Formula; Symmetry; System; Method; Remark; Result
hexagonal GaN; -; (Fe_Ga–Li_Ga) defect complex, charge 0, spin 5/2, about C1 symmetry, nucleus: Ga with 4 N at 1.93 to 1.95 Å, 4.51 Å from the atom with the most spin; PBEsol on HSE06 geometries; "the ground state is unsure; may be spin-contaminated; not a gapped ground state in this method; the isotropic part lacks core polarization"; "Fermi contact term for ⁶⁹Ga -14.8 MHz; dipolar hyperfine coupling T(⁶⁹Ga) (A∥ = A_iso + 2T) 0.47 MHz"
gas-phase formation of WO2(OOH)Cl and HCl from WO2Cl2 and H2O2 by protonolysis; -; -; transition-state theory with Eckart tunneling on ωB97M-V//ωB97X-D3(BJ); this method missed its lab check on rates; "log₁₀ of the second-order rate constant (cm³ molecule⁻¹ s⁻¹) in the infinite-pressure limit at 100 °C -20.3; log₁₀ of the second-order rate constant (cm³ molecule⁻¹ s⁻¹) in the infinite-pressure limit at 200 °C -19.1; log₁₀ of the second-order rate constant (cm³ molecule⁻¹ s⁻¹) in the infinite-pressure limit at 300 °C -18.3; log₁₀ of the second-order rate constant (cm³ molecule⁻¹ s⁻¹) in the infinite-pressure limit at 400 °C -17.7"
2×1-reconstructed silicon (100) surface with each dimer capped by one NH2 and one H, every NH2 at the same end along the row; -; reaction N-H* + Sn(NMe2)4 → N-Sn(NMe2)3* + HNMe2 (first ligand exchange), 1.18 nm² cell; r2SCAN+rVV10; not checked against measurements; "energy change on reactant adsorption (adsorbed minus separated) -0.88 eV; overall reaction energy ΔE (isolated reactants → isolated products) -0.56 eV; ΔE_rxn (separated reactants → separated products, best site found) -0.72 eV; E(adsorbed products before desorption) − E(separated reactants) -0.88 eV; energy of desorption of the volatile reaction product 0.32 eV"
the reactant complex of the gas-phase silylation WH2Cp2 + Si2Cl6 → WH(SiCl3)Cp2 + SiHCl3; -; singlet; ωB97M-V//ωB97X-D3(BJ); not checked against measurements; H − H(separated reactants) at 298 K -26.2 kJ mol⁻¹
corundum (Al2O3); -; (Zn_Al–Zn_Al) defect complex, in its lowest form at each charge; HSE; "the supercell may bias an open shell's anisotropy; its two charges lie on unlike sites or axes; not checked against measurements"; "CTL (0/-1) referenced to the valence band edge, cell volume changed hydrostatically by -1.5% 1.011 eV; CTL (0/-1) referenced to the valence band edge, cell volume changed hydrostatically by +1.5% 1.020 eV; CTL (0/-1) referenced to the valence band edge, -2% in-plane biaxial strain on (001) 1.020 eV; CTL (0/-1) referenced to the valence band edge, +2% in-plane biaxial strain on (001) 0.832 eV; ε(0/-1) − E_VBM for the lowest-energy orientation under [100] uniaxial stress at -1% strain 1.010 eV; ε(0/-1) − E_VBM for the lowest-energy orientation under [100] uniaxial stress at +1% strain 0.966 eV"
cubic O3Y2; -; (Zr_Y–V_O) defect complex, charge 0, spin 1/2, on the Y site with 6 O at a mean 2.28 Å, about C1 symmetry, nucleus: Zr with 5 O at 2.08 to 2.32 Å, part of the defect and with the most spin; HSE; -; "e²qQ/h (⁹¹Zr) -60.2 MHz; ηQ 0.04; site spin magnetisation (Voronoi-cell integration) 0.187 electrons; s-projected spin magnetization within the atom's PAW sphere 0.018 electrons; p-orbital spin population in the atom's PAW sphere -0.001 electrons; d-projected spin magnetization within the atom's PAW sphere 0.119 electrons"
Co diffusion along the coincidence interface of Ru(0001) with Si-terminated 3C-SiC(111); -; matched at 4:3 surface cells, rotated by 30°, SiC strained by 1.4% and 1.4%; GGA-PBEsol; "the same calculation in r2SCAN missed its lab check; an idealized interface"; "Em(Co_Ru–V_Ru) along [2-1-10] 1.66 eV; Em(Co_Ru–V_Ru) along [01-10] 1.66 eV; migration energy of the Co interstitial or interstitialcy along [2-1-10] 1.01 eV; migration energy of the Co interstitial or interstitialcy along [01-10] 1.01 eV"
amorphous In-Ga-O with In:Ga = 1:5; -; O atom (bonded to 3 Ga at 1.83 to 2.02 Å), defect-free, quenched sample 8; LAK on r2SCAN geometries; "such values missed their lab check; a learned potential made the glass"; ¹⁷O quadrupolar coupling constant C_Q 4.88 MHz
amorphous indium gallium zinc oxide with an atomic ratio of In:Ga:Zn = 2:3:1; -; "O atom (bonded to 2 In and 1 Ga; to 2 In and 2 Ga without the defect; 2.44 Å from the defect) at an O vacancy holding two H (charge 0; as two H on metals; the missing O was bonded to 2 In and 2 Ga; nearest metals Ga at 2.2 Å, In at 2.3 Å, In at 2.4 Å, Ga at 2.5 Å and In at 3.4 Å)"; HSE06 on r2SCAN geometries; "such values missed their lab check; a learned potential made the glass; the sign means little, as η is near 1"; ¹⁷O quadrupolar coupling constant C_Q -3.72 MHz
O vacancy defect near the interface of an amorphous SiO2 film with a β-Ga2O3(-201) substrate; -; 2.9 Å into the β-Ga2O3 from interface 1, total charge +2, reaction: H in the O vacancy + H on a nearby anion → the vacancy + H2; r2SCAN + transition-state theory with a kT/h prefactor; "one path at one site in one model; not checked against measurements"; "log10 kf (kf in s⁻¹, ZPE-corrected) at 125 °C 7.7; log10 kf (kf in s⁻¹, ZPE-corrected) at 400 °C 10.1; base-10 logarithm of the reverse rate constant (s⁻¹) including zero-point energy at 125 °C 9.0; base-10 logarithm of the reverse rate constant (s⁻¹) including zero-point energy at 400 °C 10.8"
amorphous In-Ga-Zn oxide (In:Ga:Zn = 3:1:1); -; O atom (neighbours In at 2.00 Å (which has 5 O), In at 2.02 Å (5 O), In at 2.07 Å (6 O)), defect-free, quenched sample 7, 1 eV broadening, energy scale calibrated to ZnO's measured peak; r2SCAN with half a core hole; "such values missed their lab check; a learned potential made the glass"; "O K-edge onset energy (σ = 0.25 Mb) 531.16 eV; center of mass of the O K-edge XAS spectrum between 528 and 548 eV 538.91 eV; photon energy of the 1st of 2 absorption maxima at the oxygen K edge 533.3 eV; hν at the 2nd of 2 O K-edge absorption maxima 539.6 eV"
hydroxylated α-cristobalite SiO2(101) (single silanols, 4.9 OH/nm²); -; "N atom (in C8H21HfN2S; bonded to 2 C and Hf; one of 2 alike) of the adsorbed product of the step O-Hf(NEt2)3* + H2S → O-Hf(NEt2)2(SH)* + HNEt2 (earlier: Hf(NEt2)4 binds at O-H and loses NEt2 as HNEt2), coverage 0.61 per nm²"; PBEsol ΔSCF on r2SCAN+rVV10 geometries; "not checked against measurements; the product may have lower forms"; N 1s binding energy shift with respect to N bonded to 2 C and Hf in gas-phase tetrakis(diethylamido)hafnium 0.06 eV
single Ga atom inserted into an amorphous SiCN:H network with 21 at.% H; -; charge +2, Fermi level at mid-gap, mean over cells' lowest sites; r2SCAN+rVV10 on r2SCAN geometries; "not checked against measurements; the glass is a bond-switching model; the guest binds to a flaw of the glass in some cells; the glass settled further in some cells"; "dissolution energy relative to bulk Ga 1.66 eV; solution energy (atomic Ga reference) -1.37 eV"
zinc-blende InP; No. 216; (Se_P–V_In) defect complex, charge -1, spin 1/2, about Cs symmetry, nucleus: P with 4 In at 2.56 to 2.57 Å, 4.05 Å from the atom with the most spin; DD-PBE0 on HSE06 geometries; -; site spin magnetisation (Voronoi-cell integration) 0.041 electrons
CH3CH2I* → C2H5* + I* on acac-precovered Rh(111) (1.9 acac/nm²); -; 1.57 nm² cell, acac: acetylacetonate; optB88-vdW//rev-vdW-DF2; "the same calculation in rev-vdW-DF2 missed its lab check on clean surfaces' barriers; the clean surface's cell may differ in width"; ΔΔE_TS (covered − clean, each vs. gas phase) 0.15 eV
ligand exchange between [MoO2(C2H2O4)(C2O4)(OH)]⁻ and C2H2O4 yielding [MoO2(C2HO4)(C2H2O4)(C2O4)]⁻ and H2O in aqueous solution; -; ligand, in any protonation state: oxalate; r2SCAN-D4/SMD//B3LYP-D4 with no outer waters; not checked against measurements, and ωB97M-V/SMD's mean absolute error on binding constants is 9.3 log units; log K at 25 °C -2.5